First-principles data

- SnPtS4, sheet: DFT-PBEsol CBM depth below vacuum 4.9 eV